Simulation summary

Within DFT-r2SCAN, Mg3Si2O5(OH)4 (space group P31m) (remark: signs depend on the cell's orientation) is found to have a second harmonic generation (SHG) coefficient d$_{33}$ of -0.96 pm/V, a second harmonic generation (SHG) coefficient d$_{11}$ of -0.19 pm/V and a second harmonic generation (SHG) coefficient d$_{31}$ of -0.04 pm/V.
BaMn2Ge2 (space group I4/mmm) was studied in DFT-PBEsol, where its ρ$_{a}$(300 K) equals 72 μΩ-cm and its ρ$_{c}$(300 K) equals 97 μΩ-cm.
Ag$_{2}$HgGeS$_{4}$ (space group Pc) was studied in DFT-r2SCAN (remark: without LO-TO splitting), where its highest optical phonon frequency at Γ equals 379 cm⁻¹.
Within r2SCAN+SOC, p-type conduction in B2 IrAl (space group Pm$\bar{3}$m) (remark: The undoped crystal's own electrons and holes change the coefficient by 10 μV/K or more up to 10²¹ per cm³ at 300 K, up to 10²¹ at 600 K and up to 10²¹ at 900 K, and the second set's often at heavier doping and lower temperature too. Those values, of which some even have their sign reversed, hang on the overlap, and on giving electrons and holes the same relaxation time. HSE06 gives these bands no gap) is found to have a Seebeck coefficient at 600 K and a carrier concentration of 1e+18 cm⁻³ of -6 uV/K, a Seebeck coefficient at 600 K and a carrier concentration of 1e+19 cm⁻³ of -6 uV/K, a Seebeck coefficient at 600 K and a carrier concentration of 1e+20 cm⁻³ of -6 uV/K and a Seebeck coefficient at 600 K and a carrier concentration of 1e+21 cm⁻³ of -4 uV/K.
Within DFT-r2SCAN, Ga$_{2}$TaSbO$_{8}$ (space group Cmmm) (at 300 K) is found to have a 100 × F$_{cubic}$/F$_{harmonic}$ at classical thermal displacements of 13, a percentage of the inverse lifetime of heat-carrying phonons due to four-phonon collisions of 8 and a tunnelling contribution as a percentage of thermal conductivity of 4.
Within DFT-r2SCAN, D022 VAl$_{3}$ (space group I4/mmm) (at 600 K) is found to have a 100 × F$_{cubic}$/F$_{harmonic}$ at classical thermal displacements of 16, a percentage of the inverse lifetime of heat-carrying phonons due to four-phonon collisions of 23 and a tunnelling contribution as a percentage of thermal conductivity of 2.
Within DFT-r2SCAN, S 2p core-level photoemission in Hf$_{2}$S (space group P6$_{3}$/mmc) (reference: 2H-TaS2, in space group 194) is found to have a core-level binding energy referenced to the Fermi level of 163.18 eV, a core-level shift (CLS) of 2.37 eV, an initial-state component of the XPS chemical shift of 2.06 eV and a screening correction to the initial-state core-level shift of 0.31 eV.
Within r2SCAN+U, Ni$_{2}$SiO$_{4}$ spinel (at 600 K) is found to have a 100 × F$_{cubic}$/F$_{harmonic}$ at classical thermal displacements of 20, a percentage of the inverse lifetime of heat-carrying phonons due to four-phonon collisions of 7 and a tunnelling contribution as a percentage of thermal conductivity of 5.